{"compound": "KCO2H", "space_group": "Cmcm", "system": "(100) surface, 5.8 Å film", "method": "DFT-PBEsol", "surface energy [J/m2]": 0.2}
{"compound": "SnAl5Ca2Sr3", "space_group": "#187", "method": "PET-OMat-S (machine-learned potential)", "elastic constant C44 [GPa]": 13.55, "Poisson's ratio (Hill average)": 0.272}
{"compound": "ordered Sr0.25Ca0.75Au", "space_group": "#123", "system": "neutral point defect H_i, 32-atom cell", "method": "MS-B86bl", "density of states within about 0.4 eV of the Fermi level [states/eV per atom]": 0.561}
{"compound": "ZnAuNb4C2", "space_group": "#187", "system": "neutral point defect Nb_Au, 32-atom cell, from the pure elements", "method": "hybrid DFT (HSE06)", "remark": "doubtful: it includes the strain energy of another functional's geometry", "formation energy [eV]": 0.7}
{"compound": "ZnTi2Ge3", "space_group": "#38", "system": "(1 1 0) slab, 7.7 Å film", "method": "DFT-PBEsol", "density of states within about 0.2 eV of the Fermi level [states/eV per atom]": 0.641}
{"compound": "Sn3Nb2S6Se4", "space_group": "#8", "system": "two-dimensional crystal, 1 layer", "method": "HISS", "electron affinity [eV]": 5.4}
{"compound": "AgPd3", "space_group": "#194", "system": "(0001) slab, 6.9 Å film", "method": "SOGGA", "work function [eV]": 5.2}
{"compound": "HfTiCu", "space_group": "I4mm", "system": "(110) surface, 4.3 Å film", "method": "r2SCAN+D3(BJ)+SOC", "work function [eV]": 4.0}